r²SCAN predicts that a free-standing 2D crystal of Cd₂AsBr (+2.4% in-plane uniaxial strain perpendicular to the shortest lattice vector, other dimensions fixed) (remark: doubtful) has an electron affinity χ of 4.46 eV.

GFN1-xTB (tight binding) gives zinc blende aluminum arsenide (biaxially strained by -1% in the (001) plane) a strain energy of 1.052 meV atom⁻¹ and an average in-plane stress (σ_xx + σ_yy)/2 (tensile > 0) of -0.808 GPa.

r²SCAN gives TiTaNb₂Ir₈ (No. 160) (keeping the TiTaNb₂Co₈ lattice) a mean NN distance of 2.477 Å and a mean Ir-site bond distance (CN = 6) of 2.350 Å.

SevenNet-l3i5 (machine-learned potential) predicts that In₅BN₆ (No. 8) has a lowest optical phonon frequency at Γ (imaginary shown as negative) of 84.30 cm⁻¹.